Simulation summary

HSEsol predicts that BiSbSSeTe (space group Pm) has a computed band-gap energy of 0.46 eV.
HSE06 predicts that LaAg3In2(10-10) surface (space group P63/mmc) (4.1 Å thick) has a D(E) averaged from about 0.2 eV below to about 0.2 eV above E_F of 0.589 states/eV per atom.
r2SCAN+rVV10 gives a neutral Sb vacancy in Ni2SnSb (space group P-6m2) (32-atom cell, from the pure elements) an energy of formation of 3.00 eV.
PBEsol gives Pb2SnSTe2(11-20) surface (space group P-3m1) (6.6 Å thick) a γ_surf of 0.52 J/m^2.
PBEsol predicts that FrLiHgSe2(100) surface (space group I-4m2) (6.6 Å thick) has a computed band-gap energy of 1.00 eV.
HSE06 gives Cu6Al(11-20) surface (space group R-3m) (3.9 Å thick) a computed band-gap energy of 0.00 eV.
r²SCAN predicts that Y2NiIn(110) surface (space group P4/mmm) (4.8 Å thick) has a vacuum work function of 3.14 eV.
LDA gives the (100) surface of V4Al3 (space group I4/mmm) (6.2 Å film) (remark: doubtful: it includes the strain energy of another functional's geometry) a γ_surf of 2.58 J/m^2.